4H-SnS₂, freestanding sheet, 3 layers by DFT (LDA) (remark: doubtful) -> electron affinity χ 5.56 eV; vs experiment: SnS2 (P-3m1): electron affinity 4.16 eV (single crystal, 300 K, slight surface contamination, possible band bending, XPS and IPES)
InCl (indium chloride) (space group Cmcm), (001) face, 11.2 Å film by DFT-r2SCAN -> electron affinity χ 3.22 eV
WMoS₄ (tungsten molybdenum sulfide) (space group Pmmn), freestanding sheet, 1 layer by r²SCAN+rVV10 -> electron affinity χ 4.10 eV
(11-20) HgZnSeTe surface (space group R3m), 4.3 Å film by HSEsol -> electron affinity χ 3.62 eV
(11-20) CuPt-ordered In₂AsSb surface (space group R3m), 4.5 Å film by DFT-r2SCAN -> electron affinity χ 3.59 eV
(11-20) InAlAsSb surface (space group P3m1), 4.3 Å film by DFT-PBEsol -> electron affinity χ 3.77 eV
Bi2Sb2SeTe5, neutral Se-on-Te antisite (next to 1 Bi and 2 Sb) in a sheet, 20-atom cell by DFT-r2SCAN (remark: doubtful) -> electron affinity χ 4.63 eV
TiO2 (space group Pnma), (010) surface, 3.7 Å film by DFT-HSE06 -> electron affinity χ 3.79 eV; vs experiment: TiO2 (phase not stated): electron affinity 4.1 eV (from conduction band minimum versus vacuum)
Ga2SeS (space group P3m1), sheet, 3 layers by DFT (LDA) (remark: doubtful) -> electron affinity χ 4.40 eV
(010) AgPS₃ surface (space group C2/m), 13.5 Å film by HSE06@PBE -> electron affinity χ 3.58 eV
(11-20) Ga₂NP surface (space group R3m), 5.3 Å film by DFT-PBE -> electron affinity χ 4.53 eV
(100) In₃PAsSb surface (space group Imm2), 6.6 Å film by DFT-PBEsol -> electron affinity χ 4.41 eV
HfO₂ (hafnium oxide), (100)-cut slab, about 12 Å thick by WC -> electron affinity χ 3.94 eV
Mg4ZnO5 (space group I4/mmm), (110) surface, 8.5 Å film by revPBE+D3(BJ) -> electron affinity χ 1.63 eV
GaAl₂As₃ (gallium aluminum arsenide) (space group Imm2), (100) face, 8.0 Å film by PW91 -> electron affinity χ 4.03 eV
(110) zinc-blende SiGe surface, 9.9 Å film, hydrogen-capped by DFT-r2SCAN -> electron affinity χ 3.35 eV
Zr2N2ClBr, sheet by DFT-PBE (remark: doubtful) -> electron affinity χ 4.88 eV
InAlGa₂S₆ (indium aluminum gallium sulfide) (space group Cm), (010) face, 3.7 Å film by HSE06@PBE -> electron affinity χ 3.92 eV
Bi₂Se₃ (bismuth selenide) (space group Pnma), (100) face, 11.7 Å film by HSE06@PBE -> electron affinity χ 4.09 eV
CdTe (cadmium telluride), (10-10)-cut slab, about 12 Å thick, with S for the outermost Te by DFT (LDA) -> electron affinity χ 4.82 eV
(001) Li₂HOI surface (space group Pnma), 9.7 Å film by DFT-r2SCAN -> electron affinity χ 1.63 eV
Cd2SeTe (space group P3m1), (11-20) surface, 8.8 Å film by DFT (LDA) -> electron affinity χ 4.28 eV
MgSn2O3 (space group P21/m), (010) surface, 8.0 Å film by DFT-PBE -> electron affinity χ 3.17 eV
WSSe (space group R3m), freestanding sheet, 1 layer by DFT (LDA) (remark: doubtful) -> electron affinity χ 4.22 eV